DFT results

At the r²SCAN level, AgCa3Li2Sb3 in #38 shows a magnetization M of 0.00 μ_B/atom.